Compound & Symmetry & System & Theory & Remark & Result \\
\hline
ordered Cd$_{0.6}$Hg$_{0.4}$Se$_{0.2}$Te$_{0.8}$ & I-4m2 & (100)-oriented surface, 4.6 Å thick layer & r²SCAN & doubtful: it includes the strain energy of another functional's geometry & surface energy γ 0.20 J m⁻² \\
ordered Cd$_{0.5}$Zn$_{0.5}$O & P3m1 & (11-20)-oriented surface, 6.9 Å thick layer & HSE06@PBE & - & ionisation energy 7.13 eV \\
In2BPAs2 & I-4m2 & - & MACE-MPA-0+D3(BJ) (machine-learned potential) & - & volume per atom 22.4 Å³/atom \\
ordered Sn$_{0.5}$Ge$_{0.25}$Si$_{0.25}$ & P3m1 & - & MACE-MPA-0 (machine-learned potential) & - & B$_{0}$ 50 GPa \\
α-Ge$_{3}$N$_{4}$ & - & neutral N vacancy (site 3 of 4), calculated in a cell of 28 atoms & LDA & doubtful & cell spin magnetic moment 0.298 μB; maximum local spin moment 0.024 μB \\
Y6Tl2SiC & Fm-3m & - & vdW-DF-cx & - & ΔH$_{f}$ -0.43 eV atom⁻¹ \\
HfZrZn & I4mm & (110)-oriented surface, 6.8 Å thick layer & MACE-MPA-0 (machine-learned potential) & - & surface energy γ 1.63 J m⁻² \\
ThAl3 & P63/mmc & neutral Th-on-Al antisite, 24-atom cell & r²SCAN & - & DOS near E$_{F}$ (about ±0.4 eV) 0.517 states/eV per atom \\
InAlN2 & P3m1 & neutral N vacancy (next to 4 In), 32-atom cell & PBE & doubtful: the moment doesn't fit the electron count, so bands are partly filled on this k-mesh & cell spin magnetic moment 0.562 μB; maximum local spin moment 0.135 μB \\
L11 NiCu & R-3m & (10-10)-oriented surface, 5.0 Å thick layer & PBEsol & - & mean nearest-neighbour distance 2.405 Å; slab thickness between the outermost nuclei 4.194 Å; minimum nearest-neighbour distance 2.354 Å \\
rutile IrO$_{2}$ & - & Hf-for-Ir substitution, 1 in every 8 substituted & r2SCAN+rVV10 & - & DOS near E$_{F}$ (about ±0.4 eV) 0.446 states/eV per atom \\
ordered Zr$_{0.25}$Ti$_{0.75}$O$_{2}$ & Cmmm & (100)-oriented surface, 9.7 Å thick layer & revPBE & doubtful: it includes the strain energy of another functional's geometry & surface energy γ 0.56 J m⁻² \\